Crystal & Case & Functional & Remark & Result \\
\hline
anatase cell of 8 TiO2 units in which neodymium replaces 2 of the titanium atoms and 1 oxygen atom is missing & stress-free P1 structure, lowest-energy arrangement identified & r2SCAN+rVV10 & not checked against measurements; the anatase cell is probably only metastable; the anatase cell is partly reconstructed & average Ti bond length 1.881 Å; shortest nearest-neighbour bond length at Ti sites 1.783 Å; ECN of Ti 4.7; largest titanium shift from the ideal position 0.81 Å; average Nd bond length 2.390 Å; shortest nearest-neighbour bond length at Nd sites 2.306 Å \\
slab model of the monoclinic HfO2 (001) surface (P21/c, free-standing, 6 cation layers) & biaxially strained by +1.5%, no adsorbates & r2SCAN+rVV10 & not checked against measurements & γ_surf (mean of both faces, relative to the equally strained crystal) 2.07 J/m2; energy relative to the unstrained bulk monoclinic (P21/c) phase 605.5 meV per cation; relative energy of the identically strained bulk counterpart (unstrained monoclinic P21/c bulk taken as zero) 21.6 meV per cation; abs(E_vac(top face) − E_vac(bottom face)) 0.00 eV \\
CF3COOH on the 2×1 reconstructed Si(100) surface terminated by one Cl per dimer atom & adsorbed without dissociation, 0.85/nm² & HSE06-D3//r2SCAN+rVV10 & not checked against measurements; at best metastable, as a reacted form is lower in r2SCAN+rVV10 & E_ads (negative for stable adsorption) -0.26 eV \\
the reaction AlHCl* → AlCl* + H* on Al/Sc-terminated Al3Sc(111) & - & r2SCAN+rVV10//rev-vdW-DF2 & this method puts whole depositions too far uphill & ΔrE for separately adsorbed species -0.26 eV \\